Calculated properties

Q: What does HSE06 ΔSCF on r2SCAN+rVV10 geometries give for a Si atom (in Cl2H2NSi; bonded to N and 2 Cl, and to N of the surface) of the adsorbed product of the step N-SiCl3* + NH3 → N-SiCl2(NH2)* + HCl (earlier: SiCl4 binds at N-H and loses Cl as HCl) on Si<sub>3</sub>N<sub>4</sub>(0001) (β phase, NH<sub>2</sub>: 6.0 nm⁻², NH: 6.0 nm⁻²) (coverage 0.67 × 10¹⁴ cm⁻²) (remark: not checked against measurements; the product may have lower forms)?
A: The core-level Si 2p3/2 binding-energy shift (relative to Si bonded to 4 Cl in gaseous SiCl4) is -3.78 eV.